We ran PBEsol ΔSCF on r2SCAN+rVV10 geometries on a surface Co atom (bonded to 9 Co, and to C of the adsorbate; 0.1 Å above the adsorbate-free surface's top heavy atom; one of 3 alike) beside the adsorbed product of the step NMe2* → NMe* + CH3* (earlier: NMe2 is adsorbed alone) on clean (0001) surface of cobalt (coverage 1.19 per nm²) (remark: its lab check passed, but had no case like this; the product may have lower forms; about the mean of a spin-split line) and found that its binding energy offset of the cobalt 2p3/2 photoemission peak from the substrate's own peak is -0.14 eV.
We ran PBEsol ΔSCF on r2SCAN+rVV10 geometries on a Co atom (in C6H5CoO; bonded to 6 C, and to 3 Ti of the surface) of the adsorbed product of the step CoCp(CO)2 → Co(C5H5)(CO)* + CO* on clean (0001) surface of titanium (coverage 0.84 per nm²) (remark: not checked against measurements; the product may have lower forms; less sure for a transition metal in a compound) and found that its core-level Co 2p3/2 binding-energy shift (relative to Co bonded to 7 C in gaseous CoCp(CO)2, after adding the adsorbate-free surface's work function) is -3.24 eV.
We ran r2SCAN ΔSCF on r2SCAN+rVV10 geometries on a surface Co atom (bonded to 7 Si, and to Ti of the adsorbate; 0.5 Å below the adsorbate-free surface's top heavy atom) beside intact adsorbed TiBr4 on bare CoSi2(111), ending in a Si-Co-Si trilayer (coverage 0.91 per nm²) (remark: its lab check passed, but had no case like this; partly dissociated, with a bond stretched by over 18%; at best metastable, as a reacted form is lower) and found that its binding energy offset of the cobalt 2p3/2 photoemission peak from the substrate's own peak is 0.32 eV, its Co 2p3/2 BE shift from the substrate line (initial-state part only) is 0.49 eV and its screening component of the substrate-referenced cobalt 2p3/2 binding-energy shift is -0.17 eV.